YAuZn4 in P6/mmm, No. 191, (11-20) face, 8.8 Å thick layer; PBE (remark: doubtful); electronic DOS in a window of about ±0.2 eV centered on the Fermi energy 0.601 states/eV per atom